Within r2SCAN+rVV10, LiLaBiSb (Cmcm, orthorhombic) is found to have an atomic volume of 27.6 Å³/atom.

Sc2Zr3S7 (P-1, triclinic) was studied in PBEsol, where its crystallographic density D_x equals 4.23 g/cm^3 and its electronic density of states at the Fermi level N(E_F) equals 0.39 per eV per atom.

Ga12P10Se2S (Cm, monoclinic) was studied in HSE06, where its formation enthalpy equals -0.56 eV/atom.

In the lab, CdAs2 (I4122) shows a hole mass of 0.346 m_e (tetragonal, single crystal, transverse, cyclotron resonance). CdAs2 (I4122, tetragonal) was studied in r2SCAN+D4, averaged at 300 K, where its average hole effective mass equals 0.50 m_e.